Calculated properties

According to HSE06 ΔSCF on r2SCAN geometries, a vacancy on the arsenic sublattice paired with hydrogen at an interstitial site in ZB gallium arsenide (charge 0, atom: Ga with 3 As at 2.40 to 2.41 Å, 2.9 Å from the defect) (remark: such values missed their lab check, which had only other elements; one k-point can split like atoms by about 0.3 eV) has a binding-energy shift of the Ga 2p photoemission peak from its position in the defect-free material of 0.58 eV.
At the ωB97M(2)//PBE0-D3(BJ) level, the gas-phase reaction SbH2Me → SbH + CH4 (remark: not checked against measurements) shows an enthalpy change of the reaction at 298 K of 63.0 kJ mol⁻¹.
At the transition-state theory on r2SCAN+rVV10 level, the reaction O-H* + WF6 → O-WF5* + HF on non-crystalline RuO2 skin on Ru(0001) carrying 3.8 OH groups per nm² (native oxide of ruthenium, modelled) (in-plane cell area 1.57 nm², pressure of the gas 10 Pa) (remark: this method missed its lab check on sticking probabilities; a lower path may exist; includes a rearrangement of the surface; one patch of a glass that a learned potential made; with estimated vibrations) shows an Arrhenius activation energy for reaction from the adsorbed state (250 °C) of 1.09 eV, a log10 of the prefactor of the reaction from the adsorbed state in s⁻¹ at 250 °C of 13.3 and a log10[k(250 °C)/s⁻¹] for the adsorbed precursor state reacting of 2.9.
At the r2SCAN molecular dynamics level, the recoil ejection of H from the surface of Si(100)-(2×1), with one NH2 and one H on each dimer, and every NH2 on the same side of the row (single trajectory, topmost H bonded to 1 surface N atom and given 5.447 eV of kinetic energy along the outward normal, 1.18 nm² supercell, T = 0 K) shows a displacement of H along the outward surface normal after 1.76 fs of 0.53 Å, a displacement of H along the outward surface normal after 4.1 fs of 1.03 Å, a displacement of H along the outward surface normal after 8.45 fs of 1.50 Å, a displacement of H along the outward surface normal after 14.72 fs of 2.00 Å and a displacement of H along the outward surface normal after 21.06 fs of 2.50 Å.
At the r2SCAN meta-GGA level, titanium at an interstitial site in w-indium nitride shows a Bader charge on Ti for defect charge state q = +4 of 1.96 e.
At the DFT-LDA level, polar orthorhombic (Pca21) HfO2 with Be on 3.12% of the cation sites and compensating vacancies on 1.56% of the O sites (single-domain (111) epitaxial film at 0% in-plane biaxial strain, single Hf31BeO63 SQS, 1 ∥ long axis, 3 ∥ polarization defined relative to the fluorite phase) (remark: not checked against measurements) shows a stiffness coefficient C11 of 398 GPa, a stiffness coefficient C22 of 389 GPa, a stiffness coefficient C33 of 369 GPa, a stiffness coefficient C23 of 128 GPa, a stiffness coefficient C13 of 130 GPa and a stiffness coefficient C12 of 162 GPa.
According to ωB97M-V//PBE0-D3(BJ), the gas-phase reaction Ru(EtCp)2 → Ru(EtCp) + EtCp (remark: not checked against measurements; unsure, as CCSD(T) disagrees) has a molar reaction enthalpy at 298 K of 577.3 kJ mol⁻¹.
According to optB88-vdW//r2SCAN+rVV10, the reaction [C7H5O]* + HfCl4 → Cl* + [C7H5O]HfCl3* at a full inhibitor layer of benzaldehyde (bound by benzaldehyde → C7H5O* + ½ H2; 2.5 per nm²) on bare Ru(0001) surface (1.57 nm² supercell) (remark: not checked against measurements) has a reaction energy to the adsorbed products, relative to the separated reactants of -1.21 eV.
At the r2SCAN+rVV10 level, the reaction O-H* + MoO2Br2 → O-MoOBr2(OH)* on OH- and NH-terminated β-Si3N4(0001) (6.0 OH/nm², 6.0 NH/nm²) (1.50 nm² supercell) (remark: the slab has a lower form) shows a dTS(H–O) of the bond formed in the reaction of 1.16 Å, a dTS(Mo–O) of the bond formed in the reaction of 2.13 Å, a dTS(O–H) of the bond cleaved in the reaction of 1.25 Å and a lower bound on the imaginary frequency along the reaction coordinate at the transition state of 1121 cm-1.
According to r2SCAN meta-GGA, gadolinium–titanium co-doped tetragonal HfO2 (P42/nmc), on 12.5% and 6.25% of cation sites respectively, with 3.12% of O sites vacant as compensation (zero pressure, one Hf26Gd4Ti2O62 SQS) (remark: the same calculation in r2SCAN+rVV10 missed its lab check; the polar phase is strongly distorted; the tetragonal cell is distorted, and is tetragonal only on average; nearer to cubic than to tetragonal) has an energy above the polar orthorhombic phase (Pca2_1) of -29.7 meV per formula unit.
According to r2SCAN+rVV10, HfCl4 adsorbed on a full inhibitor layer of ethanol (bound by EtOH → C2H5O* + ½ H2; 5.4 per nm²) on bare Co(0001) surface (1.47 nm² supercell) (remark: not checked against measurements; it binds more strongly between the inhibitors) has an energy of molecular adsorption, with negative values meaning bound of -0.38 eV.
According to ωB97M-V//ωB97X-D3(BJ), In(SiCl3)Cl2 → InCl2 + SiCl3 (gas phase) (remark: not checked against measurements) has a BDE at 0 K of 2.57 eV.
At the HSE06 hybrid DFT level, interstitial C in zinc-blende SiGe in F-43m (an ordered alloy, charge +1, spin 1/2, about C2v symmetry, nucleus: Si with 4 Ge at 2.33 to 2.41 Å, 3.49 Å from the atom with the most spin, mean of 2 alike) (remark: sensitive to the k-mesh; rough, as it's sensitive to the k-mesh; the isotropic part lacks core polarization) shows a ²⁹Si isotropic hyperfine coupling constant of -31.2 MHz and a ²⁹Si dipolar hyperfine coupling T (A∥ = a_iso + 2T) of -4.69 MHz.
According to DD-PBE0, O at an interstitial site in amorphous In-Ga-Zn oxide (In:Ga:Zn = 2:1:1 at. ratio) (at a site where it rests at charge 0 as a peroxide ion, with O bonded to In at 2.25 Å, In at 2.38 Å, In at 2.43 Å, and O bonded to In at 2.27 Å, Ga at 2.34 Å, In at 2.47 Å, Fermi level at the conduction band minimum, against ½O2) (remark: a learned potential made the glass; not checked against measurements, and a related check on crystals missed; a single hole may be bound too weakly; one site in one model; includes a lasting rearrangement of the glass) has an energy of formation for charge state -1 of -0.14 eV.
At the B2GP-PLYP-D3(BJ)//ωB97X-D3(BJ) level, the W–O bond in gas-phase WO (remark: not checked against measurements; includes a large, rough spin-orbit shift; a ground state's spin is unsure) shows a BDE at 0 K of 7.63 eV.
According to HISS, rhenium substituting for silicon in 4H-silicon carbide (at a cubic (k) Si lattice site, total spin moment 2 μB in the +1 charge state and 1 μB in the 0 charge state) (remark: from an extrapolated curve; such barriers missed their lab check, and real ones can be far lower) has an electron capture barrier Eb (classical, CCD, initial charge state q = +1) of 1.32 eV.
According to PBEsol ΔSCF on HSE06 geometries, a Ge atom (bonded to 1 O at 1.78 Å and 3 Ge at 2.43 to 2.44 Å; 2.4 Å from the defect's centre; 0.8 Å into the Ge from the interface) at a Ge dangling bond (backed by two O and one Ge) (charge +1; 0.2 Å into the amorphous GeO2 from the interface) in a stack of GeO2 on Ge(001) (model 2) (remark: atoms' shifts narrowly missed their lab check; one small model of the interface) has a Ge 2p core-level shift relative to the same atom in the defect-free structure of 0.51 eV, an initial-state term of ΔEB(Ge 2p) relative to the same atom in the defect-free model of 0.53 eV and a core-hole screening contribution to the Ge 2p shift with respect to the same atom in the absence of the defect of -0.02 eV.
At the HSE06 ΔSCF on r2SCAN+rVV10 geometries level, a surface In atom (bonded to 4 O, and to Cl of the adsorbate; 1.2 Å below the adsorbate-free surface's top heavy atom) beside intact adsorbed HfCl4 on clean amorphous InGaZnO4 (surface concentration Γ = 0.86 nm⁻²) (remark: its lab check passed, but had no case like this; one small patch, and a learned potential made the glass; its calibration, in a metal, may not carry over) shows an In 3d5/2 core-electron binding energy (CEBE) from the adsorbate-free substrate's vacuum level on a scale anchored to one measured line of 450.78 eV.
At the PBE0-D3(BJ) on r2SCAN+rVV10 geometries level, the reaction Al-O + NH3 → Al-NH2 + H-O of one molecule with one Al-O bond in non-crystalline Al2O3 (mean from a sample of 3 typical bonds) (remark: the same calculation in r2SCAN+rVV10 missed its lab check on reaction energies; a learned potential made the glass; the search is unsure in glasses with a metal; at some sites the attacked bond doesn't fully break) shows an E(product) − E(empty glass) − E(free molecule) of 1.81 eV.
At the r2SCAN+rVV10 level, a free-standing (110) film of 8 cation layers cut from tetragonal (P42/nmc) HfO2 (indexed on a 3.6 × 3.6 × 5.2 Å cell, with 2 × (O replaced by 2 F) on each face per 26 Å² cell) (remark: not checked against measurements; it may have no barrier to the lower form; only metastable) shows a cation layer 1 effective coordination number (layers numbered from the higher-vacuum-level side) of 6.9, a cation layer 2 effective coordination number (layers numbered from the higher-vacuum-level side) of 6.8, a cation layer 3 effective coordination number (layers numbered from the higher-vacuum-level side) of 6.8, a cation layer 4 effective coordination number (layers numbered from the higher-vacuum-level side) of 6.7, a cation layer 5 effective coordination number (layers numbered from the higher-vacuum-level side) of 6.8 and a cation layer 6 effective coordination number (layers numbered from the higher-vacuum-level side) of 6.8.
According to rev-vdW-DF2 on r2SCAN+rVV10 geometries, one HF molecule in silicon (amorphous, hydrogenated, 10 at.% H, cell formula H12Si108) (in the bottleneck ring (10 Si) of one supercell, centered 2.08 Å from the nearest atom of the undistorted network, nearest contact 2.29 Å (H–Si)) (remark: not checked against measurements; a learned potential made the glass; for the intact gas, which may also react with the glass) has a permeation barrier (highest point on the lowest-barrier path through the glass, relative to the free gas) of 3.17 eV and a percolation barrier for diffusion through the glass, measured from the deepest site of 3.49 eV.
At the ωB97X-D3(BJ) level, gaseous SrF⁺ (singlet, cation of: strontium monofluoride) shows a d(Sr–F) of 2.017 Å.
According to HSE06 hybrid DFT, a neighbouring pair of Se vacancies, one in the top and one in the bottom Se sublayer, in free-standing monolayer 1T-PtSe2 has a lowest-energy charge state for a mid-gap Fermi level of 0.00 e, a maximum stable charge state of 1 e and a most negative stable charge state of -1 e.
According to HSE06 on r2SCAN+rVV10 geometries, a polar o-phase (Pca21) ZrO2 (011) film with 8 layers of metal ions and vacuum on both sides (polar axis ∥ c, biaxial strain ε = +1.5%, uncapped, P+ and P− faces as in the as-cut film) (remark: not checked against measurements; the film left that phase as it relaxed, and what it became depends on the search) has a (E_slab − N·E_bulk)/(2A), with E_bulk at the same strain as the slab of 1.176 J m⁻², a ΔE vs. unstrained bulk m-phase (P21/c) of 438.5 meV per cation and a vacuum level offset ΔE_vac (positive polar face minus negative polar face) of 0.01 eV.
According to r2SCAN-D4/SMD//B3LYP-D4, aqueous Si-O bond rupture in the Si(NH2)2(OH)-OSiH3 cluster model of Si oxynitride with HF and H3O⁺ as co-reactants (3 more waters included explicitly, 1 mol dm⁻³ etchant with its components already associated, proceeds associatively) (remark: this method missed its lab check; the change with temperature is unreliable; probably overstates the barrier, as another protonated group would leave first) has a log10 of the reaction rate per bond in 1/s from the Eyring equation at 80 °C with the preassociated etchant complex at 1 M of 7.7.
According to ωB97M-V/C-PCM//B3LYP-D4 with no outer waters and a literature proton hydration energy, the aqueous half-reaction [Cu(C3H2O4)(H2O)3] + e⁻ ⇌ [Cu(C3H2O4)(H2O)2]⁻ + H2O (ligand, in any protonation state: malonate) (remark: the same calculation in ωB97M-V/SMD missed its lab check) has a standard-state reduction potential referenced to SHE of 0.05 V.
According to HSE06 on r2SCAN geometries, an O atom (bonded to 3 In and 1 Zn; 3.28 Å from the defect) at interstitial H (charge +1; as a hydroxyl; nearest metals In at 2.6 Å, Zn at 2.6 Å, In at 2.7 Å, In at 3.1 Å and In at 3.2 Å) in a-InZnO (In:Zn = 2:1) (remark: such values missed their lab check; a learned potential made the glass; includes a lasting rearrangement of the glass) has an oxygen-17 quadrupolar coupling C_Q of 3.55 MHz.
According to r2SCAN+rVV10//rev-vdW-DF2, cyclo[CCHCH(O)CHCHCH]_ad + O_ad → cyclo[CCCH(O)CHCHCH]_ad + OH_ad on the (211) surface of Ir (remark: not checked against measurements) has a ΔE_rxn (species adsorbed separately) of -0.25 eV.
According to RPBE//rev-vdW-DF2, the transfer of SiI2 from adsorbed cyclo[C(CH3)(SiI2)CHCHCHCH] to the Si-terminated (011) face of PtSi (axis order b < a < c) to leave an adsorbed MeCp ligand has a reaction barrier measured from the adsorbed reactant of 1.34 eV.
At the PBEsol ΔSCF on HSE06 geometries level, an O atom (bonded to 3 Hf at 2.02 to 2.35 Å; 5.9 Å into the amorphous HfO2 from the interface) in a stack of HfO2/Ge(001) interface (remark: atoms' shifts narrowly missed their lab check; one small model of the interface) shows an EB − ⟨EB⟩ for O 1s (average taken inside the amorphous HfO2) of -0.35 eV, an initial-state component of the oxygen 1s chemical shift from the mean peak position inside the amorphous HfO2 of -0.27 eV and a ΔBE(O 1s) from final-state screening (vs. a-HfO2 interior average) of -0.08 eV.
According to HSE06+D3(BJ), an O vacancy near the interface of amorphous HfO2 on monolayer WSe2 (4.2 Å into the amorphous HfO2 from interface 2, at a site bonded to 3 Hf, Fermi level at the VBM of monolayer WSe2, against O2 molecules) (remark: one site in one model; not checked against measurements) has a formation energy for a defect charge of +1 of 5.04 eV.
According to scalar-relativistic r2SCAN, an isolated neutral Si–Cd atom pair (lowest-energy electronic solution found, interaction potential in units of the bare nucleus–nucleus Coulomb energy) (remark: not checked against measurements) has a φ(r = 0.2 Å) of 0.245, a φ(r = 0.25 Å) of 0.189, a φ(r = 0.3 Å) of 0.150, a φ(r = 0.35 Å) of 0.122, a φ(r = 0.4 Å) of 0.0983 and a φ(r = 0.45 Å) of 0.0793.